Simulation summary

Within r²SCAN, Ba2MnZn2Sb2O2 (I4/mmm) (remark: the magnetic order is undecided) is found to have a net moment of 0.00 μB per atom.